Computed values

r²SCAN predicts that Mg2AuZn [P21/m] has an unscreened Drude plasma energy of 6.71 eV, a lowest of the three principal unscreened plasma energies of 5.97 eV, a lowest plasmon energy of 9.95 eV, a localized surface plasmon resonance quality factor −ε_1/ε_2 at 633 nm of 0.89, an opaque-surface solar absorptance α_sol of 23 % and a T_vis of a 10 nm film of 22 %.
r²SCAN predicts that SrRh6Se8 [#148] has an unscreened Drude plasma energy of 1.51 eV, a lowest of the three principal unscreened plasma energies of 1.21 eV, a lowest plasmon energy of 19.11 eV, an opaque-surface solar absorptance α_sol of 52 %, a T_vis of a 10 nm film of 28 % and a spectral width of the hyperbolic regime of 0.00 eV.
r²SCAN gives Ba2MgPt4Ga3 [#115] an unscreened Drude plasma energy of 4.58 eV, a lowest of the three principal unscreened plasma energies of 3.66 eV, a lowest plasmon energy of 11.85 eV, a localized surface plasmon resonance quality factor −ε_1/ε_2 at 633 nm of 0.33, an opaque-surface solar absorptance α_sol of 38 % and a T_vis of a 10 nm film of 36 %.
r²SCAN predicts that Mg6AuGa [I4/mmm] has an unscreened Drude plasma energy of 6.59 eV, a lowest of the three principal unscreened plasma energies of 5.07 eV, a lowest plasmon energy of 11.64 eV, a localized surface plasmon resonance quality factor −ε_1/ε_2 at 633 nm of 1.9, an opaque-surface solar absorptance α_sol of 16 % and a T_vis of a 10 nm film of 20 %.
r²SCAN gives YZrAu2 [#38] an unscreened Drude plasma energy of 3.28 eV, a lowest of the three principal unscreened plasma energies of 2.09 eV, a lowest plasmon energy of 13.23 eV, a localized surface plasmon resonance quality factor −ε_1/ε_2 at 633 nm of 0.18, an opaque-surface solar absorptance α_sol of 43 % and a T_vis of a 10 nm film of 30 %.
r2SCAN+U predicts that Ba2CoRhO6 [#139] has an unscreened Drude plasma energy of 1.93 eV, a lowest of the three principal unscreened plasma energies of 1.66 eV, an opaque-surface solar absorptance α_sol of 70 %, a T_vis of a 10 nm film of 59 %, a spectral width of the hyperbolic regime of 0.00 eV and an average interband dielectric loss factor ε″ over the 800–2500 nm band of 4.8.
r²SCAN gives PdAu3Ga3 [C2/m] an unscreened Drude plasma energy of 4.20 eV, a lowest of the three principal unscreened plasma energies of 3.94 eV, a lowest plasmon energy of 12.07 eV, a localized surface plasmon resonance quality factor −ε_1/ε_2 at 633 nm of 0.45, an opaque-surface solar absorptance α_sol of 34 % and a T_vis of a 10 nm film of 20 %.
r²SCAN predicts that Sc6Ni13Ga4 [#229] has an unscreened Drude plasma energy of 2.84 eV, a lowest plasmon energy of 14.20 eV, a localized surface plasmon resonance quality factor −ε_1/ε_2 at 633 nm of 0.32, an opaque-surface solar absorptance α_sol of 38 %, a T_vis of a 10 nm film of 22 % and an average interband dielectric loss factor ε″ over the 800–2500 nm band of 46.